Simulation summary

Crystal, Symmetry, System, Functional, Remark, E_surf [J/m2]
Sn4Ni2Pd(001), "C2/m, #12", slab thickness = 5.1 Å, DFT-r2SCAN, -, 1.0
Au2RbPSe4(010), "I222, #23", slab thickness = 12.0 Å, PET-OMAD-S (machine-learned potential), -, 0.1
MoMnIrSi, F-43m, "(110) surface, 8.4 Å film", DFT-PBEsol, doubtful, 2.6
In5N2AsSb2(010), "Cm, #8", slab thickness = 8.0 Å, DFT-HSE06, doubtful: it includes the strain energy of another functional's geometry, 0.3
AlPdMg2(0001), "P6_3/mmc, #194", slab thickness = 4.3 Å, rev-vdW-DF2, doubtful: it includes the strain energy of another functional's geometry, 0.9
In3Ir(001), "Cmcm, #63", slab thickness = 8.7 Å, optB88-vdW, doubtful: it includes the strain energy of another functional's geometry, 0.8
Ga4HgP4Se(11-20), "R3m, #160", slab thickness = 7.8 Å, DFT-PBEsol, -, 0.6
TiMgLi2O4(100), "I-4m2, #119", slab thickness = 4.0 Å, rigid-ion Morse (force field), -, 1.0
Cd2NaKSb2(11-20), "P-3m1, #164", slab thickness = 4.8 Å, PBEsol+D3, doubtful: it includes the strain energy of another functional's geometry, 0.6
Ga2AuBa(11-20), "R-3m, #166", slab thickness = 4.4 Å, TM, doubtful: it includes the strain energy of another functional's geometry, 0.9
BiInSe2(10-10), "R-3m, #166", slab thickness = 6.1 Å, HISS+SOC, doubtful: it includes the strain energy of another functional's geometry, 0.2
La4Pd2Sn5, C2/m, "(110) surface, 8.6 Å film", PET-OMAD-S (machine-learned potential), -, 1.0
Cu3Ag(11-20), "R-3m, #166", slab thickness = 6.6 Å, BEEF-vdW, doubtful: it includes the strain energy of another functional's geometry, 1.0
PtSrO3(11-20), "R-3, #148", slab thickness = 8.3 Å, DFT-HSE06, doubtful: it includes the strain energy of another functional's geometry, 1.1
PbK2SSe(010), "P2_1/m, #11", slab thickness = 10.8 Å, r2SCAN+rVV10, doubtful: it includes the strain energy of another functional's geometry, 0.3
PtV2(001), "Fmmm, #69", slab thickness = 17.6 Å, DFT-r2SCAN, -, 3.5
BaSrAu4, Immm, "(100) surface, 7.1 Å film", DFT-HSE06, doubtful: it includes the strain energy of another functional's geometry, 0.7
RbMgSbBr6, P312, "(11-20) surface, 7.1 Å film", HSEsol, doubtful: it includes the strain energy of another functional's geometry, 0.1
Ca3STe2(10-10), "P6_3/mmc, #194", slab thickness = 11.0 Å, DFT-HSE06, "doubtful: the cells may differ in a second way, such as a distortion that only some of them made, so their differences needn't come from the stated change", 0.9
SrInP, P4/nmm, "(100) surface, 8.6 Å film", DFT-HSE06, doubtful: it includes the strain energy of another functional's geometry, 0.7
indium orthovanadate-V(001), -, slab thickness = 4.9 Å, PBEsol+U, doubtful: it includes the strain energy of another functional's geometry, 0.9
Hf2La2O5Se2(101), "I4/mmm, #139", slab thickness = 12.0 Å, MACE-MPA-0 (machine-learned potential), -, 0.9
Au2Cu3InSn6, R-3, "(11-20) surface, 11.2 Å film", PET-OMat-S (machine-learned potential), -, 0.5
Sc3AsSe2, C2/m, "(010) surface, 17.2 Å film", DFT-PBEsol, -, 1.3